| crystal | system | functional | remark | intensity-weighted ⟨ν̃_harm⟩ [cm^-1] |
|---|---|---|---|---|
| (101)-oriented alpha-cristobalite SiO₂ with 4.9 Q3 Si-OH surface sites per nm² | band of the bend of OH bonded to Si (mixed with the Si-O stretch of OH bonded to Si; motion of the slab's own bonds; 2 modes per cell) at the reacting site before the step O-H* + SiMe2(NMe2)2 → O-SiMe(NMe2)2* + CH4, 1.6 nm² supercell | DFT (PBEsol) | such values missed their lab check in r2SCAN+rVV10 | 991 |